DFT (r2SCAN) run on trigonal LaSc7Au8Ge8(01-11) in P3m1, no. 156 finished: surface formation energy = 1.19 J m-2
DFT (r2SCAN) run on rhombohedral SrY2Rh9(11-26) in R-3m, no. 166 finished: surface formation energy = 1.82 J m-2
DFT (r2SCAN) run on rhombohedral TiSi3C4(11-26) in R3m, no. 160 (remark: may be polar) finished: surface formation energy = 2.82 J m-2
DFT (r2SCAN) run on orthorhombic ZrRuIrGa(011) in Pmmm, no. 47 finished: surface formation energy = 2.19 J m-2
DFT (r2SCAN) run on monoclinic CuPd7O12(101) in P2/m, no. 10 finished: surface formation energy = 1.02 J m-2
r2SCAN+rVV10 run on cubic RbPaO3(100) in Pm-3m, no. 221, same orientation, cut at a different position (remark: may be polar) finished: surface formation energy = 1.53 J m-2
DFT (r2SCAN) run on tetragonal SrCoGa6(201) in P4/mmm, no. 123, treated as non-magnetic finished: surface formation energy = 0.99 J m-2
r2SCAN+U run on rhombohedral BaMgNi3O8(01-12) in R-3m, no. 166, treated as non-magnetic finished: surface formation energy = 1.07 J m-2